crystal	symmetry	case	theory	calculated band gap [eV]
L12 FeNi3	Pm-3m	(111) surface, 8.1 Å film	PBE	0.0
InGa3P4	P3m1	(11-20) surface, 5.9 Å film	HSE06@PBE	1.8